Calculated properties

- α-cristobalite SiO₂(101) with single silanols (one OH per surface Si) at 4.9 per nm², reaction O-Si(OEt)3* + O3 → O-Si(OEt)2(OCHMe-OOOH)* (oxidant's insertion; following O-H* + Si(OEt)4 → O-Si(OEt)3* + EtOH; the grafted Si is bonded to one O of the surface), 1.63 nm² supercell: RPBE//r²SCAN+rVV10 (remark: not checked against measurements) adsorption energy before reaction (negative if bound) 0.14 eV, E(product) − E(separated reactants) -1.61 eV